Formula, Space group, Case, Method, Remark, Result
Cu7In, Fm-3m, "neutral Cu vacancy (next to 12 Cu), 32-atom cell", DFT (PBEsol), -, D(E) averaged from about 0.4 eV below to about 0.4 eV above EF 0.288 states/eV per atom
La₃CrAl₃Ge₂, P31m, "neutral germanium-site vacancy, 27-site supercell", AM05, -, D(E) averaged from about 0.4 eV below to about 0.4 eV above EF 0.553 states/eV per atom; DOS spin polarization near EF -4.98 %; M_tot per cell 8.195 μ_B; largest on-site spin moment 2.721 μ_B
HfPt₃Se₆Te₂, P3m1, "neutral platinum-on-tellurium antisite (site 1 of 2), 36-site supercell", DFT (r2SCAN), -, D(E) averaged from about 0.4 eV below to about 0.4 eV above EF 0.188 states/eV per atom
Mg4Pd3, R-3, "Cu substituting for Pd, 1 in 12", DFT (LDA), doubtful, D(E) averaged from about 0.4 eV below to about 0.4 eV above EF 0.378 states/eV per atom
MoCuAl₁₀, P-1, "neutral copper-on-aluminum antisite (next to 10 Al, 1 Cu and 1 Mo), 36-site supercell", hybrid DFT (HSE06), -, D(E) averaged from about 0.4 eV below to about 0.4 eV above EF 0.391 states/eV per atom
ordered Ta₀.₅Nb₀.₅W₇, Cmmm, -, DFT (PBEsol), -, D(E) averaged from about 0.4 eV below to about 0.4 eV above EF 0.422 states/eV per atom
Pt₄Ag₅, I4/mmm, "zinc substitutional on platinum, 1 of 12 replaced", DFT (PBEsol), -, D(E) averaged from about 0.4 eV below to about 0.4 eV above EF 0.542 states/eV per atom
LaNiGe₃, I4mm, "aluminum substitutional on germanium (5-fold site), 1 of 15 replaced", DFT (PBEsol), -, D(E) averaged from about 0.4 eV below to about 0.4 eV above EF 0.306 states/eV per atom
WTiSn₂S₈, C2/m, "neutral sulfur-site vacancy (next to 2 Sn and 1 Ti), 24-site supercell", hybrid DFT (HSE06), -, D(E) averaged from about 0.4 eV below to about 0.4 eV above EF 0.270 states/eV per atom
CrMoC, Ima2, -, DFT (PBEsol), -, D(E) averaged from about 0.4 eV below to about 0.4 eV above EF 0.798 states/eV per atom; formation energy referenced to the I4/mcm phases of Cr₂C and Mo₂C 66.91 meV atom⁻¹
Ba2InTe4, P21/m, "La substituting for Ba (11-fold site), 1 in 8", r²SCAN+SOC, doubtful, D(E) averaged from about 0.4 eV below to about 0.4 eV above EF 0.121 states/eV per atom
Hf₄ZrTiN₆, P-1, "carbon substitutional on nitrogen (next to 6 Hf), 1 of 12 replaced", DFT (PBEsol), -, D(E) averaged from about 0.4 eV below to about 0.4 eV above EF 0.323 states/eV per atom
NiCu₃Al₆, P3m1, "neutral copper-site vacancy (site 3 of 3), 30-site supercell", DFT (r2SCAN), -, D(E) averaged from about 0.4 eV below to about 0.4 eV above EF 0.230 states/eV per atom
B2 RhIn, -, -, revTPSS, -, D(E) averaged from about 0.4 eV below to about 0.4 eV above EF 0.499 states/eV per atom
WIr2In, P4/mmm, -, SOGGA, -, D(E) averaged from about 0.4 eV below to about 0.4 eV above EF 0.468 states/eV per atom
Sr₂Zn₃Al₄Si, P-4m2, "neutral hydrogen interstitial, 30-site supercell", vdW-DF3-opt1, -, D(E) averaged from about 0.4 eV below to about 0.4 eV above EF 0.308 states/eV per atom